First-principles data

ordered Hf0.5Ti0.5Rh3In2 in Amm2 was studied in DFT (r2SCAN), where its density of states within about 0.4 eV of the Fermi level equals 0.460 states/eV per atom and its energy of mixing from TiRh3In2 and HfRh3In2 in the Cmmm structure equals 3.637 meV/atom.